{"formula": "a-GaZnO (Ga:Zn = 2:1)", "case": "O atom (bonded to 2 Ga and 1 Zn; 2.55 Å from the defect) at an O vacancy holding two H (charge 0; as two H on metals; the missing O was bonded to 2 Ga and 1 Zn; nearest metals Ga at 2.0 Å, Zn at 2.0 Å, Ga at 2.3 Å, Ga at 3.2 Å and Ga at 3.2 Å)", "xc": "r2SCAN", "remark": "such values missed their lab check; a learned potential made the glass", "¹⁷O quadrupolar coupling constant C_Q [MHz]": -4.99, "η (EFG)": 0.87}
{"formula": "amorphous In-Ga oxide (In:Ga = 2:1)", "case": "O atom (bonded to 2 In and 1 Ga; 3.10 Å from the defect) at an O vacancy holding one H (charge +1; as H on metal; the missing O was bonded to 1 In and 2 Ga; nearest metals Ga at 1.8 Å, Ga at 2.0 Å, In at 2.6 Å, In at 3.3 Å and In at 3.3 Å)", "xc": "r2SCAN", "remark": "such values missed their lab check; a learned potential made the glass", "¹⁷O quadrupolar coupling constant C_Q [MHz]": 5.20, "η (EFG)": 0.86}
{"formula": "non-crystalline InGaZnO4 formed by cooling at 3 kelvin per picosecond", "case": "O atom (bonded to 1 In and 3 Zn; 3.30 Å from the defect) at interstitial H (charge -1; as a hydroxyl; nearest metals Zn at 2.5 Å, In at 2.5 Å, Zn at 2.5 Å, In at 2.6 Å and Zn at 2.6 Å)", "xc": "LAK on r²SCAN geometries", "remark": "such values missed their lab check; a learned potential made the glass; it may ionize in a larger cell; metals trap two of the electrons, and in HSE06 such forms are almost never as stable as charge +1; includes a lasting rearrangement of the glass", "¹⁷O quadrupolar coupling constant C_Q [MHz]": 3.97}
{"formula": "amorphous In-Zn oxide (In:Zn = 2:1)", "case": "O atom (bonded to 3 In and 1 Zn; 2.71 Å from the defect) at an O vacancy (charge +2; the missing O was bonded to 2 In and 2 Zn; nearest metals Zn at 2.1 Å, In at 2.4 Å, Zn at 2.5 Å, In at 2.7 Å and In at 3.2 Å)", "xc": "r2SCAN", "remark": "such values missed their lab check; a learned potential made the glass; the sign means little, as η is near 1", "¹⁷O quadrupolar coupling constant C_Q [MHz]": 2.67, "η (EFG)": 0.94}
{"formula": "amorphous In-Ga-Zn oxide (In:Ga:Zn = 3:1:2)", "case": "O atom (bonded to 1 Ga and 3 Zn; 3.87 Å from the defect) at an O vacancy (charge +2; the missing O was bonded to 3 In; nearest metals In at 2.5 Å, In at 2.6 Å, In at 3.0 Å, Zn at 3.2 Å and Zn at 3.4 Å)", "xc": "HSE06 on r²SCAN geometries", "remark": "such values missed their lab check; a learned potential made the glass; the sign means little, as η is near 1", "¹⁷O quadrupolar coupling constant C_Q [MHz]": -3.01}
{"formula": "amorphous Ga-Zn oxide (Ga:Zn = 1:2)", "case": "O atom (bonded to 1 Ga and 3 Zn; 3.87 Å from the defect) at an O vacancy (charge +2; the missing O was bonded to 1 Ga and 2 Zn; nearest metals Zn at 2.3 Å, Zn at 2.6 Å, Ga at 2.9 Å, Zn at 3.1 Å and Zn at 3.1 Å)", "xc": "LAK on r²SCAN geometries", "remark": "such values missed their lab check; a learned potential made the glass; the sign means little, as η is near 1", "¹⁷O quadrupolar coupling constant C_Q [MHz]": 3.15}
{"formula": "a-InGaO (In:Ga = 1:2)", "case": "O atom (bonded to 1 In and 2 Ga; 3.17 Å from the defect) at interstitial H (charge -1; as H on metal; nearest metals Ga at 1.6 Å, In at 1.9 Å, Ga at 2.9 Å, Ga at 3.3 Å and In at 3.6 Å)", "xc": "LAK on r²SCAN geometries", "remark": "such values missed their lab check; a learned potential made the glass; usually not the lowest form at this charge; the sign means little, as η is near 1", "¹⁷O quadrupolar coupling constant C_Q [MHz]": -3.60}
{"formula": "amorphous In-Ga-Zn-O (In:Ga:Zn = 5:1:3)", "case": "O atom (bonded to 2 In and 1 Zn; 3.55 Å from the defect) at interstitial H (charge -1; as a hydroxyl; nearest metals Zn at 2.6 Å, Zn at 2.6 Å, In at 2.6 Å, In at 2.6 Å and Ga at 2.7 Å)", "xc": "LAK on r²SCAN geometries", "remark": "such values missed their lab check; a learned potential made the glass; metals trap two of the electrons, and in HSE06 such forms are almost never as stable as charge +1; includes a lasting rearrangement of the glass", "¹⁷O quadrupolar coupling constant C_Q [MHz]": 5.12}
{"formula": "non-crystalline Ga2O3", "case": "O atom (bonded to 3 Ga; to 4 Ga without the defect; 1.97 Å from the defect) at an O vacancy (charge +2; the missing O was bonded to 3 Ga; nearest metals Ga at 1.9 Å, Ga at 1.9 Å, Ga at 2.0 Å, Ga at 3.1 Å and Ga at 3.2 Å)", "xc": "r2SCAN", "remark": "such values missed their lab check; a learned potential made the glass; the sign means little, as η is near 1", "¹⁷O quadrupolar coupling constant C_Q [MHz]": 3.02, "η (EFG)": 0.93}
{"formula": "amorphous In-Ga-Zn oxide (In:Ga:Zn = 10:1:1)", "case": "O atom (bonded to 3 In; 3.51 Å from the defect) at an O vacancy holding two H (charge 0; as two H on metals; the missing O was bonded to 2 In and 1 Ga; nearest metals In at 1.8 Å, In at 2.1 Å, Ga at 2.9 Å, In at 3.2 Å and In at 3.5 Å)", "xc": "r2SCAN", "remark": "such values missed their lab check; a learned potential made the glass", "¹⁷O quadrupolar coupling constant C_Q [MHz]": 4.91, "η (EFG)": 0.70}
{"formula": "amorphous In2O3", "case": "O atom (bonded to 4 In; 2.55 Å from the defect) at two interstitial H from a split H2 (charge 0; as one H on metal and a hydroxyl; the metals nearest to either H are In at 1.9 Å, In at 2.1 Å, In at 2.6 Å, In at 2.6 Å and In at 3.1 Å)", "xc": "HSE06 on r²SCAN geometries", "remark": "such values missed their lab check; a learned potential made the glass; includes a lasting rearrangement of the glass; the sign means little, as η is near 1", "¹⁷O quadrupolar coupling constant C_Q [MHz]": 2.19}
{"formula": "amorphous In-Ga-Zn-O (In:Ga:Zn = 3:2:1)", "case": "O atom (bonded to 1 In and 2 Ga at 1.84 to 2.23 Å), non-defective cell, melt-quench realization 4", "xc": "HSE06 on r²SCAN geometries", "remark": "such values missed their lab check; a learned potential made the glass", "¹⁷O quadrupolar coupling constant C_Q [MHz]": 4.29}
{"formula": "amorphous In-Ga-Zn-O (In:Ga:Zn = 2:1:2)", "case": "O atom (neighbours Ga at 1.86 Å (which has 4 O), Zn at 2.00 Å (4 O), In at 2.19 Å (5 O), In at 2.57 Å (4 O); 2.23 Å from the defect) at an O vacancy (charge 0; the missing O was bonded to 2 In and 1 Ga; nearest metals In at 1.5 Å, In at 2.0 Å, Ga at 2.1 Å, Ga at 3.2 Å and Zn at 3.4 Å)", "xc": "HSE06 on r²SCAN geometries", "remark": "such values missed their lab check; a learned potential made the glass; the sign means little, as η is near 1", "¹⁷O quadrupolar coupling constant C_Q [MHz]": 3.57, "η (EFG)": 0.86}
{"formula": "amorphous In-Ga-Zn-O (In:Ga:Zn = 1:3:6)", "case": "O atom (bonded to 4 Zn; 3.50 Å from the defect) at interstitial H (charge +1; as a hydroxyl; nearest metals Zn at 2.3 Å, Zn at 2.4 Å, Ga at 2.5 Å, Zn at 2.6 Å and Ga at 2.7 Å)", "xc": "HSE06 on r²SCAN geometries", "remark": "such values missed their lab check; a learned potential made the glass", "¹⁷O quadrupolar coupling constant C_Q [MHz]": -1.32}
{"formula": "a-InZnO (In:Zn = 1:2)", "case": "O atom (bonded to 1 In and 2 Zn at 1.88 to 2.10 Å), non-defective cell, melt-quench realization 4", "xc": "r2SCAN", "remark": "such values missed their lab check; a learned potential made the glass", "¹⁷O quadrupolar coupling constant C_Q [MHz]": 2.93, "η (EFG)": 0.25}
{"formula": "amorphous In-Ga-Zn oxide (In:Ga:Zn = 1:4:1)", "case": "O atom (bonded to 2 Ga and 1 Zn at 1.82 to 1.98 Å) (the lower in coupling of 2 such), defect-free, quenched sample 3", "xc": "r2SCAN", "remark": "such values missed their lab check; a learned potential made the glass", "¹⁷O quadrupolar coupling constant C_Q [MHz]": 5.39, "η (EFG)": 0.66}
{"formula": "a-InZnO (In:Zn = 1:5)", "case": "O atom (bonded to 4 Zn; 3.89 Å from the defect) at an O vacancy (charge 0; the missing O was bonded to 2 In and 2 Zn; nearest metals Zn at 1.7 Å, In at 1.9 Å, In at 2.3 Å, Zn at 2.3 Å and Zn at 2.9 Å)", "xc": "LAK on r²SCAN geometries", "remark": "such values missed their lab check; a learned potential made the glass; it may ionize in a larger cell", "¹⁷O quadrupolar coupling constant C_Q [MHz]": -1.96}
{"formula": "a-GaZnO (Ga:Zn = 5:1)", "case": "O atom (bonded to 3 Ga at 1.85 to 1.89 Å) (the 4th highest in coupling of 4 such), non-defective cell, melt-quench realization 8", "xc": "r2SCAN", "remark": "such values missed their lab check; a learned potential made the glass", "¹⁷O quadrupolar coupling constant C_Q [MHz]": 4.17, "η (EFG)": 0.10}
{"formula": "amorphous Ga-Zn oxide (Ga:Zn = 1:5)", "case": "O atom (bonded to 4 Zn; 2.58 Å from the defect) at interstitial H (charge -1; as a hydroxyl; nearest metals Zn at 2.4 Å, Zn at 2.5 Å, Zn at 2.6 Å, Zn at 2.6 Å and Zn at 2.8 Å)", "xc": "HSE06 on r²SCAN geometries", "remark": "such values missed their lab check; a learned potential made the glass; it may ionize in a larger cell; metals trap two of the electrons, and in HSE06 such forms are almost never as stable as charge +1; includes a lasting rearrangement of the glass", "¹⁷O quadrupolar coupling constant C_Q [MHz]": 1.64}
{"formula": "a-InGaO (In:Ga = 1:5)", "case": "O atom (neighbours Ga at 1.85 Å (which has 4 O), Ga at 1.87 Å (3 O), Ga at 1.92 Å (4 O); 2.62 Å from the defect) at an O vacancy holding two H (charge 0; as two H on metals; the missing O was bonded to 3 Ga; nearest metals Ga at 1.9 Å, Ga at 2.0 Å, Ga at 2.1 Å, Ga at 3.7 Å and Ga at 3.9 Å)", "xc": "HSE06 on r²SCAN geometries", "remark": "such values missed their lab check; a learned potential made the glass", "¹⁷O quadrupolar coupling constant C_Q [MHz]": 5.68, "η (EFG)": 0.25}
{"formula": "a-InZnO (In:Zn = 1:3)", "case": "O atom (bonded to 4 Zn at 1.91 to 2.02 Å), non-defective cell, melt-quench realization 5", "xc": "HSE06 on r²SCAN geometries", "remark": "such values missed their lab check; a learned potential made the glass", "¹⁷O quadrupolar coupling constant C_Q [MHz]": -1.84}
{"formula": "amorphous In-Ga-Zn-O (In:Ga:Zn = 2:1:3)", "case": "O atom (bonded to 1 Ga and 3 Zn; 3.15 Å from the defect) at an O vacancy (charge 0; the missing O was bonded to 3 In and 1 Zn; nearest metals Zn at 1.9 Å, In at 1.9 Å, In at 2.1 Å, In at 2.3 Å and Ga at 3.3 Å)", "xc": "r2SCAN", "remark": "such values missed their lab check; a learned potential made the glass", "¹⁷O quadrupolar coupling constant C_Q [MHz]": 2.13, "η (EFG)": 0.63}
{"formula": "a-GaZnO (Ga:Zn = 1:1)", "case": "O atom (bonded to 2 Ga and 1 Zn at 1.81 to 2.03 Å), non-defective cell, melt-quench realization 5", "xc": "r2SCAN", "remark": "such values missed their lab check; a learned potential made the glass", "¹⁷O quadrupolar coupling constant C_Q [MHz]": 5.23, "η (EFG)": 0.71}
{"formula": "amorphous In-Ga-Zn-O (In:Ga:Zn = 1:1:2)", "case": "O atom (bonded to 1 In, 1 Ga and 1 Zn; 3.90 Å from the defect) at an O vacancy (charge +2; the missing O was bonded to 1 In and 2 Zn; nearest metals Zn at 2.0 Å, Zn at 2.4 Å, In at 2.7 Å, Ga at 3.1 Å and Ga at 3.5 Å)", "xc": "LAK on r²SCAN geometries", "remark": "such values missed their lab check; a learned potential made the glass", "¹⁷O quadrupolar coupling constant C_Q [MHz]": 5.46}
{"formula": "amorphous In-Ga-Zn-O (In:Ga:Zn = 5:1:6)", "case": "O atom (bonded to 3 In; to 4 In without the defect; 2.95 Å from the defect) at interstitial H (charge -1; as H on metal; nearest metals In at 1.8 Å, In at 1.9 Å, In at 2.8 Å, Ga at 3.1 Å and In at 3.5 Å)", "xc": "r2SCAN", "remark": "such values missed their lab check; a learned potential made the glass; usually not the lowest form at this charge; includes a lasting rearrangement of the glass", "¹⁷O quadrupolar coupling constant C_Q [MHz]": 4.13, "η (EFG)": 0.43}
{"formula": "a-InGaO (In:Ga = 1:1)", "case": "O atom (bonded to 2 In and 2 Ga; 2.84 Å from the defect) at an O vacancy with one H 3.4 Å away (charge -1; as H on metal; the missing O was bonded to 3 In and 1 Ga; the metals nearest to the vacant site are In at 1.5 Å, In at 2.0 Å, Ga at 2.2 Å, In at 3.3 Å and Ga at 3.6 Å)", "xc": "HSE06 on r²SCAN geometries", "remark": "such values missed their lab check; a learned potential made the glass; metals trap two of the electrons, and in HSE06 such forms are almost never as stable as charge +1", "¹⁷O quadrupolar coupling constant C_Q [MHz]": -2.44}
{"formula": "amorphous In-Ga-Zn-O (In:Ga:Zn = 4:1:1)", "case": "O atom (bonded to 2 In and 2 Ga at 1.84 to 2.50 Å), non-defective cell, melt-quench realization 6", "xc": "r2SCAN", "remark": "such values missed their lab check; a learned potential made the glass; the sign means little, as η is near 1", "¹⁷O quadrupolar coupling constant C_Q [MHz]": 3.60, "η (EFG)": 0.94}
{"formula": "amorphous In-Ga-Zn-O (In:Ga:Zn = 3:1:1)", "case": "O atom (bonded to 3 In and 1 Zn; 3.44 Å from the defect) at interstitial H (charge +1; as a hydroxyl; nearest metals In at 2.5 Å, Ga at 2.6 Å, In at 2.7 Å, In at 2.7 Å and In at 2.7 Å)", "xc": "HSE06 on r²SCAN geometries", "remark": "such values missed their lab check; a learned potential made the glass", "¹⁷O quadrupolar coupling constant C_Q [MHz]": 2.02}
{"formula": "amorphous In-Ga-Zn-O (In:Ga:Zn = 2:1:1)", "case": "O atom (bonded to 3 In and 1 Zn; 3.20 Å from the defect) at an O vacancy (charge +2; the missing O was bonded to 1 In, 2 Ga and 1 Zn; nearest metals Ga at 2.1 Å, Ga at 2.3 Å, In at 2.7 Å, Ga at 3.0 Å and Zn at 3.0 Å)", "xc": "HSE06 on r²SCAN geometries", "remark": "such values missed their lab check; a learned potential made the glass; includes a lasting rearrangement of the glass", "¹⁷O quadrupolar coupling constant C_Q [MHz]": 5.01}
{"formula": "a-InZnO (In:Zn = 5:1)", "case": "O atom (bonded to 2 In and 2 Zn at 1.94 to 2.24 Å), non-defective cell, melt-quench realization 7", "xc": "r2SCAN", "remark": "such values missed their lab check; a learned potential made the glass", "¹⁷O quadrupolar coupling constant C_Q [MHz]": -1.80, "η (EFG)": 0.75}
{"formula": "amorphous In-Ga-Zn-O (In:Ga:Zn = 1:3:2)", "case": "O atom (bonded to 2 Ga and 1 Zn at 1.85 to 2.00 Å), non-defective cell, melt-quench realization 8", "xc": "HSE06 on r²SCAN geometries", "remark": "such values missed their lab check; a learned potential made the glass", "¹⁷O quadrupolar coupling constant C_Q [MHz]": 5.20}
{"formula": "amorphous In-Ga-Zn-O (In:Ga:Zn = 1:2:1)", "case": "O atom (bonded to 3 Ga; 2.48 Å from the defect) at an O vacancy holding one H (charge -1; as H on metal; the missing O was bonded to 1 In, 1 Ga and 1 Zn; nearest metals Ga at 1.8 Å, Zn at 2.1 Å, In at 2.6 Å, Zn at 3.0 Å and Ga at 3.2 Å)", "xc": "r2SCAN", "remark": "such values missed their lab check; a learned potential made the glass; it may ionize in a larger cell; metals trap two of the electrons, and in HSE06 such forms are almost never as stable as charge +1", "¹⁷O quadrupolar coupling constant C_Q [MHz]": 5.83, "η (EFG)": 0.58}